DFT results

Q: What does LAK give for gamma′-TaCo3 (under uniaxial strain of +3% in the [111] direction)?
A: The density of states within about 0.2 eV of the Fermi energy is 0.615 states/eV per atom and the mean carrier speed at the Fermi energy is 3.003 10⁵ m/s.

Task: estimate the HSE12s result for TiCo3B2 (P6/mmm) (remark: doubtful: the cell isn't fully relaxed).
Answer: net magnetic moment μ 0.82 μB/atom